Compound, System, Method, Remark, Energy of formation of a Si vacancy [eV], Silicon self-interstitial formation energy [eV]
Si self-diffusion along the Σ7 (321)[-111] symmetric tilt grain boundary in diamond-cubic Si, charge 0, r2SCAN, not checked against measurements, 0.96, 1.71